H_i near the amorphous-Al2O3/β-Ga2O3(-201) heterointerface, 0.2 Å into the β-Ga2O3 from interface 1, bonded to 1 O at charge +1, bonded to 3 Al at charge -1 by hybrid DFT (HSE06) (remark: one site in one model; shallow levels aren't counted; includes a wider rearrangement of the stack) => stable charge across the gap of β-Ga2O3 1 e